{"compound": "Ag3Au4In2", "system": "(001) surface slab, about 8 Å thick, orientation given in the ordered crystal's axes, with copper in place of the outermost silver", "method": "SG4", "density of states within about 0.2 eV of the Fermi level [states/eV per atom]": 0.311}
{"compound": "L12 FePd3", "system": "Zr_{Pd}, 1 in every 24 substituted", "method": "PBEsol", "density of states within about 0.4 eV of the Fermi level [states/eV per atom]": 0.975, "spin polarisation near the Fermi level [%]": -54.34, "net spin moment of the cell [μB]": 31.28, "largest spin moment on one atom [μB]": 3.290}
{"compound": "Ge4NiRu3Sr2", "space_group": "#21", "method": "HSEsol", "density of states within about 0.4 eV of the Fermi level [states/eV per atom]": 0.355}
{"compound": "GaIrSc", "space_group": "#62", "method": "PBEsol", "density of states within about 0.4 eV of the Fermi level [states/eV per atom]": 0.527}
{"compound": "Au4Cu5Zn", "system": "(100) surface slab, with a thickness of about 13 Å, orientation given in the ordered crystal's own axes", "method": "PBEsol", "lattice constant a [Å]": 3.869, "lattice constant b [Å]": 5.358, "mean distance to the nearest neighbour [Å]": 2.582, "height between the outermost atoms [Å]": 11.90}
{"compound": "FeSi-type ruthenium monosilicide", "space_group": "#198", "system": "Pd_{Si}, 1 in every 16 substituted", "method": "r²SCAN+D3(BJ)-ATM+SOC", "remark": "doubtful: it includes the strain energy of another functional's geometry", "substitution energy [eV]": 3.08}
{"compound": "CaCl6SbTl (11-20)", "space_group": "#149", "system": "3.5 Å thick film", "method": "HSE06", "calculated smallest direct gap [eV]": 3.311}
{"compound": "ordered Ta0.5Nb0.5Pt7", "space_group": "#123", "method": "r2SCAN", "lattice constant a [Å]": 5.576, "lattice constant c [Å]": 7.987}
{"compound": "O7TaY3", "space_group": "#2", "system": "N_{O} (site 1 of 7), 1 in every 28 substituted", "method": "HSE06", "lattice constant a [Å]": 6.312, "lattice constant b [Å]": 6.453, "lattice constant c [Å]": 7.535, "mean distance from the doped site to its nearest neighbour [Å]": 2.066, "change in volume per atom [%]": 0.229}
{"compound": "γ-Ba4O9Ta2", "space_group": "#176", "system": "Rb_{Ba} (site 3 of 3), 1 in every 8 substituted", "method": "HSE06", "substitution energy [eV]": 4.68}
{"compound": "Ag2CuSnTe4 (100)", "space_group": "#121", "system": "15.3 Å thick film", "method": "LDA", "remark": "doubtful: it includes the strain energy of another functional's geometry", "surface energy [J/m2]": 0.60}
{"compound": "PtSi2Ti2 (100)", "space_group": "#127", "system": "9.3 Å thick film", "method": "HSE06", "calculated band gap [eV]": 0.00}
{"compound": "Al2NbNiRu2 (010)", "space_group": "#38", "system": "6.3 Å thick film", "method": "HSE06", "calculated band gap [eV]": 0.00}
{"compound": "InMnF3", "space_group": "C2/m", "method": "HISS", "remark": "not the ground state", "calculated band gap [eV]": 3.43}
{"compound": "Ir3Co4", "space_group": "P-1", "system": "(010) surface, 10.4 Å film", "method": "PBEsol", "density of states within about 0.2 eV of the Fermi level [states/eV per atom]": 1.438, "spin polarisation near the Fermi level [%]": -17.40, "largest spin moment on one atom [μB]": 1.625}
{"compound": "CrInO3 (0001)", "space_group": "#148", "system": "9.4 Å thick film", "method": "r²SCAN+rVV10", "remark": "doubtful: it includes the strain energy of another functional's geometry", "surface energy [J/m2]": 1.49}